Calculated properties

Task: estimate the r²SCAN+rVV10 result for the lanthanum yttrium sulfide La4YS4 (space group I4/m, #87).
Answer: bulk elastic modulus 74 GPa

Task: estimate the r2SCAN result for Zr6TiIn intermetallic (space group P4/mmm, #123).
Answer: bulk elastic modulus 96 GPa

Q: What does r2SCAN give for Pt9In2Sb (space group P4/mmm)?
A: The bulk elastic modulus is 218 GPa.

Q: What does r2SCAN give for Mg3Rh4Bi (space group R-3m)?
A: The bulk elastic modulus is 138 GPa.

Q: What does r²SCAN+rVV10 give for the indium gallium phosphide In7GaP8 (space group F-43m, #216)?
A: The bulk elastic modulus is 72 GPa.

Q: What does r2SCAN give for Ca2Pt intermetallic (space group P-62m, #189)?
A: The bulk elastic modulus is 51 GPa.

Task: estimate the r2SCAN result for Co2CrGa intermetallic (space group Fm-3m, #225).
Answer: bulk elastic modulus 217 GPa

Q: What does r2SCAN give for In3VO7 (space group Cmcm)?
A: The bulk elastic modulus is 169 GPa.